crystal & symmetry & case & functional & result \\
\hline
tetragonal ordered TlIn₀.₇₅Ga₀.₂₅Se₂ & P4̄2m, tetragonal & - & r²SCAN & formation energy per atom -0.7 eV atom⁻¹ \\
rhombohedral ordered Ga₀.₂Al₀.₈P & R3m, rhombohedral & - & GGA-PBEsol & calculated minimum direct energy gap 2.097 eV \\
hexagonal Nb₃S₄ & P6₃/m, hexagonal & neutral carbon interstitial, 28-atom host supercell & GGA-PBEsol & electronic density of states near the Fermi level (within about 0.4 eV) 0.318 states/eV per atom \\
In2GaAs2Sb & P3m1 & Mg substituting for Ga, 1 in 4 & GGA-PBEsol & unit-cell edge length a 4.291 Å; length of lattice vector c 10.72 Å; mean dopant-site bond length (CN = 4) 2.616 Å; atomic volume change ΔΩ/Ω0 0.408 % \\